Simulation summary

According to HSE06 ΔSCF on r²SCAN+rVV10 geometries, an I atom (bonded to Si; accepting an H bond from O; one of 3 alike) of intact adsorbed SiI4 on a-HfO₂ functionalized with OH at 6.7 groups/nm² (areal coverage of 0.84 per square nanometer) (remark: not checked against measurements; one small patch, and a learned potential made the glass; at best metastable, as a reacted form is lower) has an I 3d5/2 XPS chemical shift referenced to the I atom bonded to Si in the free SiI₄ molecule of -3.22 eV.
At the rev-vdW-DF2 level, SiH3 adsorbed on Ru/Si-terminated CsCl-type RuSi(110) precovered with 16.5 Ru per nm² (slab cell with a surface area of 0.97 nm²) (remark: this method missed its lab check on clean surfaces; the program warned about an electronic state) shows an energy of formation from SiH₄(g) and H₂(g) of -2.19 eV and an adsorption energy difference from the bare surface (positive if weaker) of -0.85 eV.
According to r²SCAN+rVV10, a single Ir adatom on the Al(110) surface (remark: the adatom is metastable, as it's lower once it enters or rearranges the surface) has an energy change for site exchange with a surface atom of -0.756 eV.
At the r²SCAN+rVV10 level, a surface Ti atom (bonded to 5 N, and to Cl of the adsorbate; 0.1 Å above the adsorbate-free surface's top heavy atom; one of 2 alike) beside the adsorbed product of the step TiCl3* → TiCl2* + Cl* (earlier: TiCl4 dissociates at its bond to Cl) on bare, unpassivated (100) TiN (areal coverage of 0.86 per square nanometer) (remark: the product may have lower forms) shows a Ti-N bond length (min) of 2.10 angstrom, a distance from Ti to its farthest bonded N neighbor of 2.22 angstrom and a distance from surface Ti to the bonded Cl atom of the adsorbate of 2.31 angstrom.
According to DFT-r2SCAN, a Zn atom (neighbours O at 1.92, 1.95, 2.04 and 2.23 Å; nearest metal Zn at 2.87 Å; 5.14 Å from the defect) at an O vacancy holding one H (charge 0; as H on metal; the missing O was bonded to 1 Ga and 3 Zn; nearest metals Ga at 1.7 Å, Zn at 2.0 Å, Zn at 2.8 Å, Zn at 3.1 Å and Ga at 3.5 Å) in gallium zinc oxide (amorphous, 1 Ga per 2 Zn) (remark: not checked against measurements; a learned potential made the glass; the structure isn't a minimum in HSE06; it may ionize in a larger cell; the isotropic part lacks core polarization; this form is never the stable one in HSE06) has a ⁶⁷Zn isotropic hyperfine parameter A_iso of 37.3 MHz, a zinc-67 principal hyperfine parameter A of smallest magnitude of 35.2 MHz, a ⁶⁷Zn HFC tensor principal value of intermediate magnitude of 35.8 MHz and a largest-magnitude principal value of the ⁶⁷Zn hyperfine tensor of 40.9 MHz.
According to DFT-r2SCAN, an In atom (bonded to 6 O; 3.73 Å from the defect) at an O vacancy holding two H (charge 0; as two H on metals; the missing O was bonded to 3 In; nearest metals In at 1.8 Å, In at 2.2 Å, In at 2.3 Å, In at 3.1 Å and In at 3.3 Å) in indium zinc oxide (amorphous, 5 In per 1 Zn) (remark: not checked against measurements; a learned potential made the glass; includes a lasting rearrangement of the glass; with the core hole its sign may differ) has an initial-state chemical shift of the In 1s binding energy from its mean in the defect-free film of -0.17 eV and an initial-state ΔBE(In 1s) vs. the same atom without the defect of 0.10 eV.
According to PBEsol on HSE06 geometries, Cr on Al's site in wurtzite AlN in P63mc (charge 0, spin 3/2, about Cs symmetry, nucleus: Cr with 4 N at 1.95 to 1.98 Å, part of the defect and with the most spin) has a ∫(ρ↑ − ρ↓) dV over the atom's Voronoi cell of 2.655 electrons.
According to HSE06 on r²SCAN+rVV10 geometries, P21/c HfO₂ with 6.25% of the cations replaced by Er, charge-balanced by O vacancies at 1.56% site concentration (epitaxial constraint: polar phase (111), biaxial strain -2%, orientation of lowest energy for this phase, 1 SQS, Hf₃₀Er₂O₆₃) (remark: not checked against measurements; the monoclinic phase is strongly distorted) has a relative energy with respect to the ferroelectric Pca2_1 film of -26.6 meV per formula unit.
At the DFT-HSE06 level, Mg-site Zn (ZnMg) in B1 magnesium oxide (charge +1, spin 1/2, about D2h symmetry, nucleus: O with 1 Zn at 2.02 Å and 5 Mg at 2.13 to 2.23 Å, with the most spin, mean of 2 alike) shows a ¹⁷O HFC principal value A_ii (lowest in magnitude) of 12.6 MHz, an oxygen-17 hyperfine interaction tensor eigenvalue with the middle absolute value of 12.7 MHz, a principal component of A(¹⁷O) with the largest absolute value of -103 MHz and a core contribution to the ¹⁷O Fermi contact term of 32.7 MHz.
At the PBEsol ΔSCF on r²SCAN+rVV10 geometries level, a Sb atom (in C6H18ClGaSbSi2; bonded to Ga and 2 Si) of the adsorbed product of the step O-GaCl2* + Sb(SiMe3)3 → O-GaCl(Sb(SiMe3)2)* + SiMe3Cl (earlier: GaCl3 monomer binds at O-H and loses Cl as HCl) on hydroxylated α-cristobalite SiO₂(101) (single silanols, 4.9 OH/nm²) (areal coverage of 0.61 per square nanometer) (remark: not checked against measurements; the product may have lower forms; less sure, as electrons probably drifted into a level that the hole pulls down) shows a core-level Sb 3d5/2 binding-energy shift (relative to Sb bonded to 3 Si in gaseous Sb(SiMe3)3) of 0.39 eV.
According to RPBE, boundary diffusion of the substitutional-Co/Al-site-vacancy pair along the Σ3 (111) symmetric tilt boundary with [1-10] tilt axis in CsCl-type IrAl (remark: not checked against measurements; the defect probably lies lower away from the boundary; its electronic state is unsure) has a lowest activation energy for migration along the boundary minus that in the bulk of -1.64 eV and a migration barrier in the easiest direction minus the bulk's, plus the segregation energy of 0.30 eV.
At the RPBE + transition-state theory with r²SCAN vibrations level, a single Si atom adsorbed on the (110) surface (Mo/Si termination) of C11b-structured MoSi₂ (surface reconstruction not considered) (remark: the same calculation in r2SCAN missed its lab check on pure metals' adatoms; this ideal face wouldn't be stable in equilibrium) shows a lg D_defect (D in cm²/s, 300 °C, ⊥ [-110]) of -7.7.